DFT results

Task: estimate the B2GP-PLYP-D3(BJ)//ωB97X-D3(BJ) result for the CrO⁻ + Br dissociation channel of electron attachment to an isolated CrOBr molecule (remark: not checked against measurements; spin-contaminated; a ground state's spin is unsure).
Answer: thermochemical threshold energy at 0 K 2.34 eV